HSE06 on r2SCAN+rVV10 geometries gives wurtzite AlN doped with 8.33% Er on the cation sites (fully relaxed, one Al₄₄Er₄N₄₈ SQS, lowest unconstrained polarization switching pathway found for 48 f.u.) (remark: 4f levels left out) a calculated bandgap energy (at the transition state) of 4.60 eV.
HSE06 on r2SCAN+rVV10 geometries predicts that ZrO₂:La,Nb (6.25 and 6.25 cat%, respectively) in the monoclinic P21/c phase (σ = 0, single SQS configuration, Zr₂₈La₂Nb₂O₆₄) (remark: not checked against measurements) has a calculated bandgap energy (counting any defect levels) of 4.58 eV.
HSE06 predicts that polar orthorhombic (Pca21) Hf0.5Zr0.5O2 with Al on 3.12% of the cation sites and F on 1.56% of the anion sites (stress-free, one quasi-random Zr16Hf15AlO63F cell) (remark: not checked against measurements) has a calculated bandgap energy (counting any defect levels) of 5.77 eV.
HSE06 on r2SCAN+rVV10 geometries gives polar orthorhombic Hf₀.₅Zr₀.₅O₂ (space group 29) with cation-site La at 6.25% and compensating O vacancies on 1.56% of the O sublattice ((001) film, biaxial strain ε = -2%, one quasi-random cation arrangement in a Hf₁₅Zr₁₅La₂O₆₃ cell) (remark: not checked against measurements) a calculated bandgap energy (counting any defect levels) of 5.15 eV.